DFT results

| Compound | Symmetry | System | Theory | Cleavage energy [J/m2] |
|---|---|---|---|---|
| Nb2CSe2 | R-3m | sheet, 2 layers | rVV10 | 0.52 |
| HfPtSe3Te | C2/m | sheet, 1 layer | rev-vdW-DF2 | 0.33 |